Simulation summary

r²SCAN+rVV10 gives the reaction HfCp(NMe2)3 → Hf(C5H5)(NMe2)2* + NMe2* (HfCp(NMe2)3 = (cyclopentadienyl)tris(dimethylamido)hafnium) at a full inhibitor layer of 2,2,6,6-tetramethyl-3,5-heptanedione (enol) (bound by Hthd → C11H19O2* + ½ H2; 1.3 per nm²) on bare Cu(111) (1.48 nm² cell) (remark: an unconfirmed saddle; the inhibitors move aside, over an unknown barrier) a reacting Hf-N distance at the transition state of 2.93 Å, a reacting Hf-Cu distance at the transition state of 3.19 Å and a reacting N-Cu distance at the transition state of 1.99 Å. r²SCAN+rVV10 predicts that the reaction Hf(NMe2)4 → Hf(NMe2)3* + NMe2* (Hf(NMe2)4 = tetrakis(dimethylamido)hafnium) at a full inhibitor layer of CF3COOH (bound by CF3COOH → C2O2F3* + ½ H2; 6.3 per nm²), less one molecule per cell, on bare Ru(0001) (1.57 nm² cell) (remark: the inhibitors move aside, over an unknown barrier) has a reacting Hf-N distance at the transition state of 3.07 Å and a reacting N-Ru distance at the transition state of 3.15 Å. r²SCAN+rVV10 gives the reaction Hf(NMe2)4 → Hf(NMe2)3* + NMe2* (Hf(NMe2)4 = tetrakis(dimethylamido)hafnium) at a full inhibitor layer of methanethiol (bound by MeSH → CH3S* + ½ H2; 8.1 per nm²), less one molecule per cell, on bare W(110) surface (1.48 nm² periodic slab model) (remark: an unconfirmed saddle; the inhibitors move aside, over an unknown barrier; the reference layer relaxed to a lower form) a reacting Hf-N distance at the transition state of 2.75 Å and a reacting N-W distance at the transition state of 2.38 Å. r²SCAN+rVV10 gives the reaction N-H* + HfCl4 → N-HfCl3* + HCl at a full inhibitor layer of CF3COOH (bound by CF3COOH + NH2* → C2O2F3* + NH3; 3.4 per nm²), less one molecule per cell, on amorphous Si₃N₄ with 4.3×10¹⁴ cm⁻² NH₂ and 4.3×10¹⁴ cm⁻² NH (1.16 nm² periodic slab model) (remark: one patch of a glass that a learned potential made; the slab has a lower form) a reacting Hf-N distance at the transition state of 2.17 Å, a reacting N-H distance at the transition state of 1.39 Å, a reacting Hf-Cl distance at the transition state of 3.98 Å and a reacting H-Cl distance at the transition state of 1.52 Å. r²SCAN+rVV10 gives the reaction [C2H2N3]* + HfCp(NMe2)3 → NMe2* + [C2H2N3]Hf(C5H5)(NMe2)2 (HfCp(NMe2)3 = (cyclopentadienyl)tris(dimethylamido)hafnium) at a full inhibitor layer of 1,2,4-triazole (bound by triazole + OH* → C2H2N3* + H2O; 3.4 per nm²) on amorphous SiO₂ film surface with an areal OH density of 4.1/nm² (1.45 nm² periodic slab model) (remark: an unconfirmed saddle; one patch of a glass that a learned potential made; the slab has a lower form) a reacting Hf-N distance at the transition state (shorter of two) of 2.16 Å, a reacting Hf-N distance at the transition state (longer of two) of 4.01 Å, a reacting N-Si distance at the transition state (shorter of two) of 1.77 Å and a reacting N-Si distance at the transition state (longer of two) of 2.77 Å.